CaPdF4 (I4/mcm) / DFT-r2SCAN / G-modulus: 35 GPa / Young's modulus: 92 GPa
La5Si3O13 (P6_3/m) / DFT-r2SCAN / G-modulus: 48 GPa / Young's modulus: 128 GPa
Ca2CdP2 (Cmc21) / r2SCAN+rVV10 / G-modulus: 35 GPa / Young's modulus: 86 GPa
TiWTc2 (Fm-3m) / DFT-r2SCAN / G-modulus: 139 GPa / Young's modulus: 357 GPa
Ti4TaN4 (I4/m) / r2SCAN+rVV10 / G-modulus: 164 GPa / Young's modulus: 410 GPa
Ta2Ga (P42/mnm) / DFT-r2SCAN / G-modulus: 105 GPa / Young's modulus: 266 GPa
ZnNi2SbO6 (R3) / DFT-r2SCAN / G-modulus: 69 GPa / Young's modulus: 185 GPa
SmNi4Sn2 (I4/mcm) / DFT-r2SCAN / G-modulus: 34 GPa / Young's modulus: 95 GPa